{"compound": "Ga4Au4Cs (100)", "space_group": "No. 87", "method": "r²SCAN", "vacuum work function [eV]": 2.69}
{"compound": "LuBiSe2", "space_group": "R-3m", "system": "(01-12) surface", "method": "r2SCAN+rVV10", "vacuum work function [eV]": 4.39}
{"compound": "MnP-type nickel germanide (001)", "system": "no spin", "method": "r²SCAN", "vacuum work function [eV]": 4.56}
{"compound": "SnGeTe2 (0001)", "space_group": "No. 166", "method": "r²SCAN", "vacuum work function [eV]": 4.58}
{"compound": "MgNi", "space_group": "P4/mmm", "system": "(212) surface, no spin", "method": "r²SCAN", "vacuum work function [eV]": 3.82}
{"compound": "BaSn", "space_group": "Cmcm", "system": "(010) surface", "method": "r²SCAN", "vacuum work function [eV]": 1.74}
{"compound": "Sn9Ga (310)", "space_group": "No. 82", "method": "r²SCAN", "vacuum work function [eV]": 4.39}
{"compound": "Pd3CuO4 (010)", "space_group": "No. 65", "method": "r2SCAN+rVV10", "vacuum work function [eV]": 5.59}
{"compound": "AlMgB4 (11-24)", "space_group": "No. 191", "method": "r²SCAN", "vacuum work function [eV]": 4.02}
{"compound": "ScTe (scandium monotelluride)", "space_group": "No. 129", "system": "(001) facet", "method": "r2SCAN+rVV10", "vacuum work function [eV]": 3.73}
{"compound": "A15 Mo3Ge (211)", "method": "GGA-PBEsol", "vacuum work function [eV]": 4.34}
{"compound": "CeMg2Si2-type Pd2BaAs2 (001)", "method": "r²SCAN", "vacuum work function [eV]": 1.97}